Calculations on CH₄ adsorbed on silanol-terminated α-quartz SiO₂(0001), 9.7 geminal Si–OH nm⁻² (coverage 0.70 per nm², intact) with RPBE-D3//r2SCAN+rVV10 (remark: the same calculation in r2SCAN+rVV10 missed its lab check) yield an Ead (negative values indicate attraction to the surface) of -0.14 eV.